We ran r2SCAN with HSE06 band edges on F on O's site in La4SiO8 in Pnma (site 8d at 0.0 0.51 0.26, in the growth that favours it most) and found that its charge-state +1 formation energy (E_F at the VB maximum) is -3.60 eV, its charge-state 0 formation energy (E_F at the VB maximum) is 1.29 eV and its charge-state -1 formation energy (E_F at the VB maximum) is 6.51 eV.

We ran r2SCAN with HSE06 band edges on the Al(Ti) defect in silver hexafluorotitanate in No. 136 (remark: further charges may be stable) and found that its zero-phonon energy for electron capture at a centre of charge 0 is 2.53 eV, its lattice relaxation energy for electron capture by the 0 charge state is 1.11 eV, its average phonon energy for electron capture in charge state 0 is 50 meV, its Huang–Rhys factor S (lower bound, electron capture, q = 0) is 22.2, its classical NMP barrier (e⁻ capture, initial charge state 0) is 0.46 eV and its emission peak energy for radiative electron capture in charge state 0 is 1.43 eV.

When a (0001) slab of La3TiBi5 in No. 193 (La3Bi3 termination above TiBi2 and, on the other side, TiBi2 termination above La3Bi3) is calculated with r2SCAN+rVV10, the average surface energy is 0.99 J m-2 and the directionally averaged mean tensile surface stress f is 0.3 N/m.

When the S(N) defect in Y(CN2)F in No. 11 (Wyckoff position 2e at (0.56, 0.25, 0.78), chemical potentials fixed by the host's decomposition products) is calculated with r2SCAN with HSE06 band edges, the charge-state +1 formation energy (E_F at the VB maximum) is 1.23 eV, the charge-state 0 formation energy (E_F at the VB maximum) is 4.02 eV and the charge-state -1 formation energy (E_F at the VB maximum) is 7.03 eV.

We ran HSE06 on a (1 0 1) slab of Sr3BCNCl2 in No. 62 (half a layer of Sr termination above C, half a layer of Sr and Cl, from the bulk band edges) and found that its ionization energy is 3.4 eV.

When a neutral Mo vacancy in Mo2BC in Cmcm (site 4c at 0 0.32 0.25, Mo-rich) is calculated with r2SCAN, the defect formation enthalpy ΔH_f is 2.0 eV.

We ran r2SCAN with HSE06 band edges on Zr on Y's site in Y3BiO3 in C2/m (site 4i at 0.13 0 0.9) (remark: further charges may be stable) and found that its unpaired-spin count for q = +1 is 0.00, its unpaired-spin count for q = 0 is 1, its unpaired-spin count for q = -1 is 0.00 and its unpaired-spin count for q = -3 is 0.00.

When P vacancy in Sr2ZnP2 in Cmc21 (site 4a at 0 0.44 0.8) is calculated with r2SCAN+rVV10 with HSE06 band edges (remark: further charges may be stable), the E(2+/+) - E_VBM is 0.58 eV, the E_CBM - E(2+/+) is 0.96 eV, the E(+/0) - E_VBM is 1.15 eV, the E_CBM - E(+/0) is 0.40 eV, the E(0/−) - E_VBM is 1.43 eV and the E_CBM - E(0/−) is 0.12 eV.

We ran HSE06 on the H(i) defect in TlI-type tin(II) sulfide (remark: By its imaginary polar vibration the perfect crystal would distort at 0 K, and these numbers are for the undistorted form) and found that its E(+/0) - E_VBM is 0.57 eV and its E_CBM - E(+/0) is 0.00 eV.

When a random alloy of NiAl0.5Ga0.5 in Pm-3m is calculated with r2SCAN, the enthalpy of mixing is -1.9 meV/atom, the interaction parameter Ω is -0.015 eV per shared site, the ρ is 7.52 g/cm^3 and the (V − V_Vegard)/V_Vegard is -0.1 %.

When a (0 0 1) slab of Hf2Ta2C3 in No. 12 (Hf termination above C) is calculated with r2SCAN, the Hf surface-atom displacement along the outward normal, referenced to the slab center is -0.12 angstrom.

When Ga vacancy in InGa7O12 in P-1 (site 2i at 0.16 0.67 0.05) is calculated with r2SCAN with HSE06 band edges, the PL FWHM (300 K, hole capture, initial charge -1) is 0.58 eV.

We ran r2SCAN with HSE06 band edges on the Li(Mg) defect in Ag2MgSnS4 in No. 111 and found that its unpaired-spin count for q = 0 is 1 and its unpaired-spin count for q = -1 is 0.00.

When a (1 0 0) slab of calcium aluminum silicon nitride in No. 4 (AlN termination above Ca, from the bulk band edges) is calculated with HSE06, the ionization energy is 4.3 eV.

When the (100) surface of ScNi2 in Fd-3m (ending in half a plane of Sc over 2 Ni) is calculated with r2SCAN, the direction-averaged surface stress (tensile positive) is 1.7 N/m.

We ran HSE06 on a (11-20) slab of lanthanum cobalt manganese oxide in No. 148 (O termination above O and O, from the bulk band edges) and found that its ionization energy is 6.2 eV.

When O vacancy in rhombohedral Ca3SiO5 in R3m (site 3a at 0 0 0.94) is calculated with r2SCAN with HSE06 band edges (remark: further charges may be stable; The perfect crystal gains by a distortion that a defect or a carrier set off in another calculation, so it is probably unstable at 0 K, and these numbers are for the undistorted form), the E(2+/+) - E_VBM is 3.55 eV, the E_CBM - E(2+/+) is 1.74 eV, the E(+/0) - E_VBM is 4.35 eV and the E_CBM - E(+/0) is 0.94 eV.

We ran HSE06 on O on N's site in Sn2O(CN2) in Pccn and found that its E(+/−) - E_VBM is 1.51 eV and its E_CBM - E(+/−) is 0.48 eV.

We ran r2SCAN on As(Ge)-B(Ge) in germanium and found that its binding energy E_b for As(Ge)• + B(Ge)′ -> (As(Ge)-B(Ge))× (> 0 is attractive) is 0.23 eV.

We ran r2SCAN with HSE06 band edges on the v(Mg) defect in sodalite-type Mg4P6N12S and found that its unpaired-spin count for q = -1 is 1 and its unpaired-spin count for q = -2 is 0.00.

We ran r2SCAN with HSE06 band edges on the v(Ru) defect in RuGa3 in No. 136 (in the growth environment that most promotes this defect) (remark: further charges may be stable) and found that its formation energy ΔE_f with the Fermi level at the center of the bandgap is 1.88 eV.

We ran r2SCAN on a random mixed crystal of Y5Si1.5Ga1.5 in No. 193 and found that its volume per atom is 26 Å³ per atom.

When the Sn(In) defect in CuInGeSe4 in No. 82 is calculated with r2SCAN+rVV10 with HSE06 band edges, the unpaired-spin count for q = +1 is 0.00, the unpaired-spin count for q = 0 is 1 and the unpaired-spin count for q = -1 is 0.00.

We ran r2SCAN with HSE06 band edges on F on S's site in ternary skutterudite Ge3Ir2S3 in R-3 (site 18f at 0.03 0.19 0.83) (remark: further charges may be stable) and found that its E(+/−) - E_VBM is 0.92 eV and its E_CBM - E(+/−) is 0.67 eV.